PET-OMat-S (machine-learned potential) predicts that the neutral S vacancy (V_S) (site 2 of 4) in Cd₅ZnS₄Te₂ (space group #156) (36-atom cell, chemical potentials of the pure elements) has a defect formation energy of 2.5 eV.
r2SCAN+D3(BJ)-ATM gives the neutral O interstitial (Oᵢ) in TaSn₂ (space group #151) (supercell of 27 atoms, under tantalum-rich conditions) (remark: doubtful: it includes the strain energy of another functional's geometry) a defect formation energy of -1.3 eV.
HSE gives the neutral H vacancy (V_H) (2-fold site) in Ba₂CdH₆ (space group #139) (36-atom cell, chemical potentials of the pure elements) (remark: doubtful: it includes the strain energy of another functional's geometry) a defect formation energy of 0.8 eV.
DFT-LDA gives a neutral Al vacancy (site 9 of 9) in InAl9Sb10 (space group P1) (40-atom cell, from the pure elements) (remark: doubtful: it includes the strain energy of another functional's geometry) a defect formation energy of 2.7 eV.
GGA-PBEsol predicts that a neutral Zn vacancy in YCo2Zn (space group R3m) (32-atom cell, from the pure elements) has a defect formation energy of 1.4 eV.
HSE06+D3(BJ) gives the neutral I vacancy (Vac_I) in Mg₂VI₆ (space group #162) (27-atom cell, chemical potentials of the pure elements) (remark: doubtful: it includes the strain energy of another functional's geometry) a defect formation energy of 4.2 eV.
r²SCAN gives a neutral Hg vacancy in BeHg3Te4 (space group P-43m) (32-atom cell, from the pure elements) (remark: doubtful) a defect formation energy of 1.3 eV.
TM gives the neutral Al vacancy (V_Al) (next to 2 Rh and 6 Ru) in Ru₂RhAl₃ (space group #164) (36-atom cell, chemical potentials of the pure elements) (remark: doubtful: it includes the strain energy of another functional's geometry) a defect formation energy of 4.8 eV.